Simulation summary

[r2SCAN] O vacancy near the interface in ZrO2/SiO2/Si(001), in amorphous ZrO2, 1.8 Å away from interface 3, which is the second interface between SiO2 and ZrO2, with 3 bonds to Zr (remark: one site in one model; the glass itself may hold the carrier; a lower structure may be missing; the same calculation in HSE06 missed its lab check): transition level above valence band of Si (+2/+1) = 0.70 eV
[r2SCAN] a Si vacancy near the interface of SiO2 on Si(111), 4.7 Å into the Si from interface 2, at a site bonded to 4 Si (remark: one site in one model; one charge is only metastable; the same calculation in HSE06 missed its lab check): transition level above valence band of Si (+1/0) = -0.21 eV, transition level above valence band of Si (-1/-2) = 1.13 eV
[HISS] a Si vacancy near the interface of HfO2/SiO2 on Si(001), 7.2 Å into the Si from interface 1, the upper (001) face of Si against SiO2, at a site bonded to 4 Si (remark: one site in one model; one charge is only metastable; a nearby site is lower; a lower state of another sort isn't counted; the same calculation in HSE06 missed its lab check): transition level above valence band of Si (+2/+1) = -0.03 eV
[HSE06] interstitial H atom near the interface of a HfO2 layer on Si(001), 0.1 Å into the amorphous HfO2 from interface 2, the lower (001) face of Si against HfO2, bonded to 2 Si at charge +1, bonded to 1 Si at charge -1 (remark: one site in one model; a metastable level; its rebonding leaves an atom further out short of a bond; this method missed its lab check): transition level above valence band of Si (+1/0) = 0.70 eV, transition level below conduction band of Si (+1/0) = 0.42 eV, transition level above valence band of amorphous HfO2 (+1/0) = 3.57 eV, transition level below conduction band of amorphous HfO2 (+1/0) = 1.98 eV, transition level above valence band of Si (0/-1) = 0.16 eV, transition level below conduction band of Si (0/-1) = 0.97 eV
[HISS] Si2N2O/Si(001), Si dangling bond (backed by three Si, a centre of the Pb family) with N in place of the Si near the interface, 0.9 Å deep in Si, measured from interface 1 (remark: one site in one model; one charge is only metastable; a nearby site is lower; a lower state of another sort isn't counted; the same calculation in HSE06 missed its lab check): transition level above valence band of Si (+1/0) = -0.13 eV
[HISS] Si on Hf's site near the interface of Hf0.5Zr0.5O2/SiO2 on Si(001), 0.8 Å into the amorphous SiO2 from interface 2, the first interface of SiO2 with Hf0.5Zr0.5O2, at a site bonded to 5 O (remark: one site in one model; one charge is only metastable; includes a wider rearrangement of the stack; not converged with the cell's size; the same calculation in HSE06 missed its lab check): transition level above valence band of Si (0/-1) = 2.72 eV, transition level above valence band of Si (0/-2) = 1.90 eV
[r2SCAN] a regular Si-Si bond with added H and F near the interface of Si4O5N2 on Si(001), 1.0 Å into the Si from interface 1 (remark: one site in one model; one charge is only metastable; the same calculation in HSE06 missed its lab check): transition level above valence band of Si (+2/0) = -0.21 eV
[HSE06] an N vacancy near the interface of Si3N4 on Si(111), 5.4 Å into the amorphous Si3N4 from interface 1, at a site bonded to 3 Si (remark: one site in one model; the defect moves or rebonds away from this site; this method missed its lab check): transition level above valence band of Si (+1/-1) = 0.58 eV, transition level below conduction band of Si (+1/-1) = 0.54 eV, transition level above valence band of amorphous Si3N4 (+1/-1) = 2.05 eV, transition level below conduction band of amorphous Si3N4 (+1/-1) = 2.40 eV